| compound | space group | theory | remark | electron effective mass [m0] |
|---|---|---|---|---|
| AuPbCl3 | Pm | mBJ | doubtful | 1.75 |
| In3Ga3S3TeSe2 | P31m | PBEsol+D3(BJ) | doubtful: the gap is so narrow that the bands may be inverted | 0.09 |
| Cs2SeS2 | Cmc21 | N12 | - | 0.64 |
| ScGa4AlAs6 | P3m1 | PBEsol | doubtful | 0.07 |